a single quintuple layer of In2S2Se in the α-In2Se3 type with S-In-Se-In-S atomic sheets from the bottom (homogeneous switching at fixed lattice constants, s = 0 with the fourfold metal on the lower side and the sixfold on the upper, s the path length over all atoms) was studied in r2SCAN+rVV10 (remark: not checked against measurements), where its electrostatic potential step at s = 2.21 Å (vacuum above minus below) equals -0.28 V and its electrostatic potential step at s = 2.48 Å (vacuum above minus below) equals 0.00 V.